Calculated properties

When an uncharged 180° domain wall in an SnS-type monolayer of PbGeS2 (Ge and S above, Pb and S below) (started on a row with a lower metal, two walls per 6 cells) is calculated with r2SCAN+rVV10 (remark: not checked against measurements; the wall may be at a saddle, and functionals differ widely), the σDW (negative if stripe domains are more stable) is 70.62 meV/Å and the peak polar displacement between the walls normalised to that of the uniformly polarised layer is 1.03. We ran r2SCAN+rVV10 on an uncharged 180° domain wall in an NbOI2-type monolayer of NbOFCl (Cl and F on alternate bridges, with the metals paired across Cl) (started between two pairs of chains, two walls per 2 cells) (remark: not checked against measurements; the wall may be at a saddle, and functionals differ widely) and found that its σDW (negative if stripe domains are more stable) is -2.68 meV/Å and its peak polar displacement between the walls normalised to that of the uniformly polarised layer is 1.08. When an uncharged 180° domain wall in a CuInP2S6-type monolayer of CuBiP2S6 (started between two rows of mobile ions, two walls per 2 cells) is calculated with r2SCAN+rVV10 (remark: not checked against measurements; the wall may be at a saddle, and functionals differ widely), the σDW (negative if stripe domains are more stable) is 0.51 meV/Å and the peak polar displacement between the walls normalised to that of the uniformly polarised layer is 0.98. We ran DFT-PBEsol on an uncharged 180° domain wall in an SnS-type monolayer of SnGeTe2 (Ge and Te above, Sn and Te below) (two walls every 6 cells, initial wall centre on a row whose metal sits up) (remark: not checked against measurements; the wall may be at a saddle, and functionals differ widely) and found that its σDW (negative if stripe domains are more stable) is 16.25 meV/Å and its peak polar displacement between the walls normalised to that of the uniformly polarised layer is 0.59.